First-principles data

r²SCAN run on TaN (P-6m2), dissolved Ru, rich limits set by the pure elements or spontaneous vacancies, ignoring other compounds (remark: this method missed its lab check; may not be converged with the cell's size; this route is in doubt) finished: activation energy for N-vacancy-mediated diffusion at equilibrium under Ta-rich conditions, referenced to the most stable site = 8.80 eV, equilibrium activation energy Q for diffusion via N vacancies in the N-rich limit, measured from its lowest-energy site = 16.76 eV
PBEsol on r2SCAN geometries run on ZrN (Fm-3m), dissolved Ru, rich limits set by the pure elements or spontaneous vacancies, ignoring other compounds (remark: the same calculation in r2SCAN missed its lab check) finished: activation energy for N-vacancy-mediated diffusion at equilibrium under Zr-rich conditions, referenced to the most stable site = 3.05 eV, equilibrium activation energy Q for diffusion via N vacancies in the N-rich limit, measured from its lowest-energy site = 11.11 eV